First-principles data

r2SCAN with half a core hole run on amorphous InGaZnO4 of low density (5.24 g/cm³), O atom (of a hydroxyl; neighbours Ga at 1.88 Å (which has 4 O), In at 2.15 Å (5 O); H at 0.966 Å; 0.97 Å from the defect) at interstitial H (charge +1; as a hydroxyl; nearest metals Ga at 2.4 Å, In at 2.6 Å, Zn at 3.2 Å, Zn at 3.4 Å and Ga at 3.8 Å) (remark: such values missed their lab check; a learned potential made the glass; the structure isn't a minimum in HSE06) finished: O K-edge absorption onset shift relative to the same atom without the defect = 2.63 eV, O K-edge XAS spectral centroid relative to that of the same atom in the absence of the defect = 1.73 eV